We ran r²SCAN on AlAgO2 in Pna21 and found that its silver phonon band centre is 77 cm^-1, its aluminum phonon band centre is 469 cm^-1 and its oxygen phonon band centre is 462 cm^-1.
We ran r²SCAN on NaNbO2 in P63/mmc and found that its sodium phonon band centre is 247 cm^-1, its niobium phonon band centre is 281 cm^-1 and its oxygen phonon band centre is 466 cm^-1.
We ran r²SCAN on CaO2H2 in C2/c and found that its calcium phonon band centre is 215 cm^-1, its oxygen phonon band centre is 349 cm^-1 and its hydrogen phonon band centre is 1609 cm^-1.
When GePO3F in P21/c is calculated with r2SCAN+rVV10, the germanium phonon band centre is 174 cm^-1, the phosphorus phonon band centre is 646 cm^-1, the oxygen phonon band centre is 507 cm^-1 and the fluorine phonon band centre is 366 cm^-1.
We ran r²SCAN on tetragonal LiBO2 and found that its lithium phonon band centre is 441 cm^-1, its boron phonon band centre is 840 cm^-1 and its oxygen phonon band centre is 586 cm^-1.
We ran r2SCAN+rVV10 on InNa3Cl6 in P-31c and found that its sodium phonon band centre is 155 cm^-1, its indium phonon band centre is 132 cm^-1 and its chlorine phonon band centre is 158 cm^-1.
When GaRhFeTi in F-43m is calculated with r²SCAN, the first moment of the normalized phonon density of states is 211 cm^-1, the Debye temperature ΘD based on the mean phonon frequency ⟨ω⟩ is 405 K, the largest phonon DOS gap is 0 cm^-1, the ZPE is 39.3 meV atom⁻¹ and the constant-volume specific heat (Cv, 298 K) is 0.330 J/(g K).
When AgCu4Yb in F-43m is calculated with r²SCAN, the ytterbium phonon band centre is 100 cm^-1, the copper phonon band centre is 157 cm^-1 and the silver phonon band centre is 95 cm^-1.
When Sr3Te2S in I4/mmm is calculated with r2SCAN+rVV10, the strontium phonon band centre is 109 cm^-1, the tellurium phonon band centre is 97 cm^-1 and the sulfur phonon band centre is 157 cm^-1.
We ran r2SCAN+U+rVV10 on Fe2(C2O4)(HPO4)2·2H2O in P-1 and found that its iron phonon band centre is 256 cm^-1, its hydrogen phonon band centre is 1648 cm^-1, its carbon phonon band centre is 978 cm^-1, its phosphorus phonon band centre is 637 cm^-1 and its oxygen phonon band centre is 505 cm^-1.
We ran r²SCAN on OsGd6O12 in R-3 and found that its gadolinium phonon band centre is 137 cm^-1, its osmium phonon band centre is 191 cm^-1 and its oxygen phonon band centre is 401 cm^-1.
When Mg2SrBaSi2 in P4mm is calculated with r²SCAN, the barium phonon band centre is 84 cm^-1, the strontium phonon band centre is 93 cm^-1, the magnesium phonon band centre is 220 cm^-1 and the silicon phonon band centre is 211 cm^-1.
When 2H-MoSe2 is calculated with r2SCAN+rVV10, the molybdenum phonon band centre is 233 cm^-1 and the selenium phonon band centre is 190 cm^-1.
We ran r²SCAN on Li2Si2O5 in Pbcn and found that its lithium phonon band centre is 411 cm^-1, its silicon phonon band centre is 598 cm^-1 and its oxygen phonon band centre is 520 cm^-1.
We ran r2SCAN+rVV10 on Nd3Te4 in I-43d and found that its neodymium phonon band centre is 80 cm^-1 and its tellurium phonon band centre is 100 cm^-1.
When In2Te5(I) in Cc is calculated with r2SCAN+rVV10, the indium phonon band centre is 111 cm^-1 and the tellurium phonon band centre is 94 cm^-1.
We ran r²SCAN on NiErSi3 in Cmmm and found that its erbium phonon band centre is 115 cm^-1, its nickel phonon band centre is 226 cm^-1 and its silicon phonon band centre is 297 cm^-1.
When Bi2Sr3Se6 in R-3m is calculated with r2SCAN+rVV10, the strontium phonon band centre is 122 cm^-1, the bismuth phonon band centre is 70 cm^-1 and the selenium phonon band centre is 122 cm^-1.
We ran r2SCAN+rVV10 on PdCs2As2 in Cmcm and found that its cesium phonon band centre is 57 cm^-1, its palladium phonon band centre is 117 cm^-1 and its arsenic phonon band centre is 143 cm^-1.
We ran r²SCAN on RhBiSr3O6 in R-3c and found that its strontium phonon band centre is 139 cm^-1, its bismuth phonon band centre is 108 cm^-1, its rhodium phonon band centre is 249 cm^-1 and its oxygen phonon band centre is 355 cm^-1.
When KNdW2O8 in C2/m is calculated with r²SCAN, the potassium phonon band centre is 137 cm^-1, the neodymium phonon band centre is 136 cm^-1, the tungsten phonon band centre is 198 cm^-1 and the oxygen phonon band centre is 460 cm^-1.
We ran r²SCAN on Al5Mo in P6322 and found that its molybdenum phonon band centre is 191 cm^-1 and its aluminum phonon band centre is 276 cm^-1.
When M-fergusonite NbErO4 is calculated with r²SCAN, the erbium phonon band centre is 135 cm^-1, the niobium phonon band centre is 266 cm^-1 and the oxygen phonon band centre is 448 cm^-1.
When TiC2N6H12F6 in C2/m is calculated with r2SCAN+rVV10, the titanium phonon band centre is 355 cm^-1, the carbon phonon band centre is 1011 cm^-1, the nitrogen phonon band centre is 658 cm^-1, the hydrogen phonon band centre is 1720 cm^-1 and the fluorine phonon band centre is 278 cm^-1.
We ran r2SCAN+rVV10 on AlGa2BiSe6 in C2/c and found that its bismuth phonon band centre is 77 cm^-1, its gallium phonon band centre is 171 cm^-1, its aluminum phonon band centre is 307 cm^-1 and its selenium phonon band centre is 139 cm^-1.
When Ag2SrBaS2F2 in P4mm is calculated with r²SCAN, the silver phonon band centre is 71 cm^-1, the barium phonon band centre is 104 cm^-1, the strontium phonon band centre is 123 cm^-1, the sulfur phonon band centre is 193 cm^-1 and the fluorine phonon band centre is 244 cm^-1.
When VCs2F6 in Cmcm is calculated with r2SCAN+U, the cesium phonon band centre is 64 cm^-1, the vanadium phonon band centre is 362 cm^-1 and the fluorine phonon band centre is 265 cm^-1.
We ran r2SCAN+rVV10 on AlInCu2Te4 in I-42m and found that its copper phonon band centre is 125 cm^-1, its indium phonon band centre is 116 cm^-1, its aluminum phonon band centre is 279 cm^-1 and its tellurium phonon band centre is 116 cm^-1.
When C4H7ClN2Na2O4S in Imma is calculated with r2SCAN+rVV10, the sodium phonon band centre is 186 cm^-1, the carbon phonon band centre is 909 cm^-1, the oxygen phonon band centre is 427 cm^-1, the nitrogen phonon band centre is 762 cm^-1, the hydrogen phonon band centre is 1681 cm^-1 and the sulfur phonon band centre is 237 cm^-1.
When Y6Ca2BaO12 in P-6 is calculated with r²SCAN, the barium phonon band centre is 95 cm^-1, the calcium phonon band centre is 198 cm^-1, the yttrium phonon band centre is 196 cm^-1 and the oxygen phonon band centre is 370 cm^-1.
When SnZn2Se4 in I-42m is calculated with r2SCAN+rVV10, the zinc phonon band centre is 145 cm^-1, the tin phonon band centre is 145 cm^-1 and the selenium phonon band centre is 150 cm^-1.
We ran r2SCAN+U on AuCoO2 in P63/mmc and found that its cobalt phonon band centre is 347 cm^-1, its gold phonon band centre is 118 cm^-1 and its oxygen phonon band centre is 538 cm^-1.